Simulation summary

Ca2V2O7 (P-1), temperature: 300 by HSE06 → c-axis κl at room temperature obtained by solving the BTE at the HSE06 level 1.30 W/(m·K)
rhombohedral cadmium cyanamide (R-3m) by HSE06 → formation energy from the elements 0.1 eV atom⁻¹
DyGa2Sn14 (F-43m), (110) surface by r2SCAN → E_surf 0.6 J m-2
GdFeNi2Cu2 (Cmmm), (131) surface by r2SCAN → E_surf 1.8 J m-2
trigonal La1 Mg1 N4 Nb1 Zn1 (P3_1) by r2SCAN → bulk elastic modulus 91 GPa
trigonal Co3 Fe8 Ni1 (P-3m1), start: PBEsol by G0W0 from PBEsol → PBEsol+G0W0 quasiparticle lifetime of electrons 2 eV above the Fermi level 3.2 fs, electron λ_inel (2 eV, G₀W₀ on PBEsol) 1.0 nm, τh at 2 eV (G₀W₀, PBEsol starting point) 3.7 fs, hole IMFP at 2 eV from PBEsol-based G0W0 0.6 nm, electron λ_inel (5 eV, G₀W₀ on PBEsol) 1.1 nm, PBEsol-based G₀W₀ electron inelastic mean free path ratio (majority over minority spin) at 2 eV 23.3
monoclinic Ge3 Mg1 Te4 (Cm), temperature: 600, bands: hse06, carriers: holes, doping: 19 by AMSET without the carriers' screening of phonons (r²SCAN's bands fitted to HSE06's, with spin-orbit coupling) → fraction of hole scattering due to polar phonons in the pure crystal at 600 K 84 %, inverse hole lifetime due to polar phonons in the impurity-free crystal at 600 K 45.8 per ps, p-type Seebeck coefficient S (10¹⁹ cm⁻³, 600 K, AMSET) 234 μV K⁻¹
BaMg2Bi2 (P-3m1) by r2SCAN → bulk elastic modulus 35 GPa
Ge3SbO8 (Immm) by r2SCAN → cell volume per atom 10 A^3/atom
InAl3As4 (I-42m), temperature: 300 by Boltzmann equation in r²SCAN+rVV10 → r²SCAN+rVV10 κl,avg at room temperature 27.9 W/(m·K), lattice thermal conductivity along the least conductive direction at room temperature (BTE, r2SCAN) 24.90 W/(m·K), r2SCAN Boltzmann-transport lattice thermal conductivity anisotropy (highest/lowest direction) at room temperature 1.18, mean relative spectral width of the phonon modes at room temperature from Boltzmann transport theory at the r²SCAN level 0.35 %, ratio of coherence conductivity κc to total lattice thermal conductivity κL at room temperature (BTE with the r2SCAN functional) 0.33 %
trigonal B4 K1 N1 O2 Sc4 (P-3m1) by r2SCAN → mass density 3.72 g/cc, decomposition energy (negative if stable) 83 meV/atom, cohesive energy 6.10 eV atom⁻¹, D(EF) 0.20 per eV per atom
monoclinic As2 Cs4 Ga1 K3 (C2/m), wavelength: 555, thickness: 200 by r2SCAN → CIELAB red–green component -1, yellowness (b*) -18, CIELAB chroma C*ab 18, flat-surface solar absorptance 65 %, T_vis (daylight, 200 nm thick film) 12 %, hyperbolic window width ΔE 0.22 eV
tetragonal Al1 Re1 Si1(103) surface (I4mm) by r2SCAN (remark: may be polar) → E_surf 2.7 J m-2
tetragonal Al1 In1 Mg1 Sb4 Sn1(121) surface (I-4) by r2SCAN → E_surf 0.6 J m-2
trigonal C1 F18 Fe6 O2 (P-3m1) by r²SCAN+U+rVV10 → formation energy from the elements -2.5 eV atom⁻¹
monoclinic alumina (C2/m) by r²SCAN, of the electrons alone, at long wavelengths → birefringence 0.053, index of refraction 1.534; vs expt.: Al2O3 (phase not stated): size of the birefringence 0.008, refractive index 1.761 (at 589 nm)